First-principles data

compound; symmetry; case; theory; result
KMg4Sb3; R-3m, no. 166; -; optB88-vdW; Θ_D (elastic) 252.2 K
NiPtAg2O4; P2/m; +3% uniaxial strain along [010], other dimensions held; BEEF-vdW; computed E_g^dir 0.413 eV